First-principles data

HSE run on (010)-oriented CoPTe surface (P2_1/c, No. 14), t_film = 11.5 Å finished: calculated lowest direct bandgap = 0.713 eV
HSE run on (110)-oriented Heusler TiNi2Sn surface, t_film = 8.5 Å (remark: doubtful) finished: near-Fermi-level density of states (DOS, window half-width ≈ 0.2 eV) = 0.534 states/eV per atom
PET-OMat-S (machine-learned potential) run on (100)-oriented SnHg3S4 surface (I-42m, No. 121), t_film = 12.0 Å finished: surface energy per unit area = 0.15 J m-2
GGA-PBEsol run on (11-20)-oriented Ni2Cu2Al3 surface (R3m, No. 160), t_film = 5.4 Å finished: near-Fermi-level density of states (DOS, window half-width ≈ 0.2 eV) = 0.641 states/eV per atom
optB86b-vdW run on Pt2NiCu9 (Cmmm, No. 65) finished: near-Fermi-level density of states (DOS, window half-width ≈ 0.4 eV) = 0.582 states/eV per atom
r²SCAN run on La2YLuO6 (P2_1/c, No. 14), neutral Lu_Y center, pure-element reservoirs, 40-atom supercell finished: defect formation enthalpy ΔH_f = -0.08 eV
r²SCAN run on Ba2AgAuSb2 (P-6m2, No. 187) finished: lattice parameter a = 4.828 Å, c lattice constant = 9.379 Å
GGA-PBEsol run on CdHg2S3 (Imm2), (100) surface, 4.1 Å film finished: electron affinity χ = 4.19 eV
HSE run on (110)-oriented Ti3MoRh2 surface (P4/mmm, No. 123), t_film = 4.4 Å finished: electron work function = 4.27 eV
PBEsol+D3(BJ)-ATM run on Cu3Si (P63/mmc), (0001) surface, 4.1 Å film (remark: doubtful) finished: near-Fermi-level density of states (DOS, window half-width ≈ 0.2 eV) = 0.454 states/eV per atom
GGA-PBEsol run on ZrNi2Ge3 (I4/mmm), Si substituting for Ge (7-fold site), 1 in 12 finished: near-Fermi-level density of states (DOS, window half-width ≈ 0.4 eV) = 0.406 states/eV per atom
PET-MAD-S 1.6+D3(BJ) (machine-learned potential) run on Al2B4N5P (R3, No. 146) (remark: without LO-TO splitting) finished: highest optical phonon frequency at Γ = 1313 cm^-1